Computed values

r2SCAN-L gives B2 CoFe (-2.4% isotropic strain within the (110) plane) a magnetization M of 2.27 Bohr magnetons per atom. Measurements on unstrained CoFe (CuZn type, Pm-3m) find a saturation moment per atom of 2.35 μB (0 K, ordered state).
optPBE-vdW predicts that tetragonal Al₂PSb in P-4m2 (-2% isotropic strain within the (110) plane) has a calculated lowest direct bandgap of 0.629 eV.